First-principles data

BaPbO₃ in Imma
functional: DFT-r2SCAN
density: 8.26 g/cm³
energy above competing phases: -30 meV/atom
cohesive energy: 4.59 eV/atom
experiment: BaPbO3 (perovskite type): density = 8.352 g/cm³ (X-ray cell volume)

cotunnite-type TiO2 in Pnma
functional: DFT-r2SCAN
density: 5.18 g/cm³
energy above competing phases: 266 meV/atom
cohesive energy: 6.52 eV/atom
experiment: TiO2 (phase not stated): density = 4.24 g/cm³ (ceramic, true density), cohesive energy = 1913 kJ/mol (atomisation enthalpy at 298 K)

Li4YAs2 in R-3m
functional: DFT-PBEsol
density: 3.84 g/cm³
energy above competing phases: 9 meV/atom
states at Fermi level: 0.25 per eV per atom

Sc8GaS4 in I4/m
functional: DFT-r2SCAN
density: 3.55 g/cm³
energy above competing phases: 110 meV/atom
cohesive energy: 4.94 eV/atom
states at Fermi level: 0.46 per eV per atom

GaSnSb in I4mm
functional: r²SCAN+rVV10
density: 6.93 g/cm³
energy above competing phases: 337 meV/atom
cohesive energy: 2.90 eV/atom
states at Fermi level: 0.44 per eV per atom

high-pressure monoclinic NbS₃
functional: r²SCAN+rVV10
density: 4.16 g/cm³
energy above competing phases: -37 meV/atom
cohesive energy: 4.97 eV/atom
states at Fermi level: 0.11 per eV per atom
experiment: NbS3 (distorted ZrSe3 type, P-1): density = 4.143 g/cm³

Li₄Ti₂O₅ in Cmmm
functional: DFT-r2SCAN
density: 3.34 g/cm³
energy above competing phases: 45 meV/atom
cohesive energy: 5.31 eV/atom
states at Fermi level: 0.20 per eV per atom

AgPN2 in I-42d
functional: r²SCAN+rVV10
density: 6.33 g/cm³
energy above competing phases: 86 meV/atom
cohesive energy: 4.30 eV/atom